First-principles data

According to r2SCAN+rVV10, the etch step *TiF3 + HF(g) → *TiF3-F + H (on 1 O), where F is shared with Ti, Sr and Sr (HF splitting its H-F bond; once the site has reacted with 3 HF) on adsorbate-free, TiO2-terminated (001) slab of tetragonal SrTiO3 (cell area 1.21 nm²) (remark: not checked against measurements; other bonds change too; the product isn't quite the equation's) has a reaction energy (from the separated reactants to the product) of -1.67 eV.
At the r2SCAN+rVV10 level, the etch step F2(g) → F (on 1 O and 1 Zr) + F (on 1 Zr), with the surface's Zr-O parted (F2 breaking its F-F bond) on bare (-111)-oriented monoclinic ZrO2 surface (in-plane cell area of 1.33 nm²) (remark: not checked against measurements) shows a reaction energy (from the separated reactants to the product) of -2.47 eV.
According to RPBE//rev-vdW-DF2, the reaction CH3OH* → CH3* + OH* on Ir(111) precovered with 2.5 Me-amd per nm² (1.61 nm² cell, Me-amd: N,N'-dimethylacetamidinate) (remark: not checked against measurements) has a reaction energy (each species adsorbed separately) of 0.38 eV.
According to rev-vdW-DF2//r2SCAN+rVV10, the reaction O-H* + TiBr4 → O-TiBr3* + HBr (first ligand exchange) on hydroxylated anatase TiO2(001) surface with a terminal OH density of 4.7 nm⁻² (surface supercell of 1.28 nm²) (remark: not checked against measurements) has a reaction energy (from the separated reactants to the separated products) of 0.11 eV, a reaction energy (from the separated reactants to the separated products, at the best site found) of -0.27 eV, a reaction energy (from the separated reactants to the adsorbed products, before desorption) of -0.01 eV and a desorption energy of the gaseous product of 0.12 eV.
According to RPBE//r2SCAN+rVV10, the reaction N-H* + N-Ta(NMe2)4* → (N)2Ta(NMe2)3* + HNMe2 (later ligand exchange; following N-H* + Ta(NMe2)5 → N-Ta(NMe2)4* + HNMe2; the grafted Ta is bonded to one NH of the surface) on (0001)-oriented beta-Si3N4 with surface concentrations of 6.0 NH2/nm2 and 6.0 NH/nm2 (simulation cell of area 1.50 nm²) (remark: not checked against measurements) has a reaction energy (to the separated products, at the best site found) of -0.14 eV.
At the rev-vdW-DF2 level, the dissociation of adsorbed CH3NC(CH2)NCH3 into adsorbed CH3NCNCH3 and CH2 on Si-terminated CoSi2(111) with 5.4 preadsorbed Cl atoms per nm² (A = 1.12 nm²) (remark: not checked against measurements; the surface itself rearranges; the layer rearranges into a lower form than its reference; the layer has a lower arrangement that the search missed) shows a reaction energy (each species adsorbed separately) of -0.11 eV.
According to optB88-vdW//rev-vdW-DF2, decomposition of adsorbed cyclic CCHCH2CHCHCHCHCH into adsorbed cyclic CCCH2CHCHCHCHCH plus adsorbed H on θ-CuAl2(101) with Al/Cu termination (remark: not checked against measurements) has a reaction energy (each species adsorbed separately) of 0.08 eV.
According to HSE06-D3(BJ)//r2SCAN+rVV10, the reaction SiH4(g) → SiH3* + H* (dissociative adsorption; SiH3 goes to the In atom and H to the N atom) at two top atoms that face each other across a trough (bare In and bare N) on clean InN (10-10) (surface supercell of 1.61 nm²) (remark: not checked against measurements; other bonds change too; the product isn't quite the equation's) has a reaction energy (from the separated reactants to the product) of -1.20 eV.